Simulation summary

When a two-dimensional (2D) nanosheet of Ta<sub>2</sub>Te<sub>3</sub> is calculated with TM, the E<sub>vac</sub> − E<sub>F</sub> is 4.3 eV.

We ran r2SCAN+SOC on RhCuAg<sub>7</sub> (Imm2, orthorhombic) and found that its DOS near E<sub>F</sub> (about ±0.4 eV) is 0.411 states/eV per atom.

We ran PET-OMat-S (machine-learned potential) on TiNi<sub>4</sub>Al<sub>5</sub> (P4/mmm, tetragonal) (remark: without LO-TO splitting) and found that its top zone-centre optical mode is 347 cm-1.

When InGa<sub>3</sub>Al<sub>4</sub>Sb<sub>7</sub>As (P1, triclinic) is calculated with PET-OMAD-S (machine-learned potential), the formation energy from the elements is -0.1 eV/atom.